DFT results

With harmonic transition-state theory on r2SCAN+rVV10//rev-vdW-DF2, we obtain for the reaction Al(EtCp)Cl2* → Al(EtCp)Cl* + Cl* on Al/Ir-terminated IrAl(110) (remark: the same calculation in rev-vdW-DF2 missed its lab check on barriers) a lg(k_fwd/s⁻¹) at 200 °C of 8.2, a lg(k_fwd/s⁻¹) at 300 °C of 9.0, a lg(k_fwd/s⁻¹) at 400 °C of 9.6, a common logarithm of the rate constant of the back reaction in s⁻¹ per site, at 300 °C and unit coverages of 8.7 and a log10 of the fraction of gas-phase collisions with the surface that lead to reaction at 300 °C of 0.0.

With HISS, we obtain for H_i defect in amorphous In-Ga-Zn oxide, cation ratio In:Ga:Zn = 1:3:2 (168-atom cell, configuration 4, Fermi energy at the conduction band edge, ½H₂ reference) (remark: a learned potential made the glass; not checked against measurements) a formation energy at the most stable site in charge state +1 of -0.42 eV, a ΔEf(q = -1) at the lowest-energy site, with q = -1 limited to the hydride of 0.01 eV and a formation energy at the energetically preferred site for a hydroxyl beside a pair of trapped electrons, net charge -1 of -0.49 eV.

With r2SCAN-D4//ωB97X-D3(BJ), we obtain for the addition channel of the gas-phase WO₂Cl₂ + SiH₄ reaction leading to WO(SiH₃)(OH)Cl₂ (remark: not checked against measurements) an enthalpy of the singlet transition state relative to the separated reactants at 298 K of 151.6 kJ/mol.

With PBEsol + Kubo-Greenwood, we obtain for randomly distributed O interstitials in TiAl (space group #123) (N_defects/N_sites = 2.9/100, static ions, directional average) (remark: not checked against measurements) a residual (zero-temperature) resistivity of 36.8 micro-ohm cm and a concentration-normalised residual resistivity of the defects of 13 μΩ cm per % of sites.